GaIrOs3Si3 (space group R3) was studied in r²SCAN+rVV10, where its formation energy equals -0.35 eV per atom.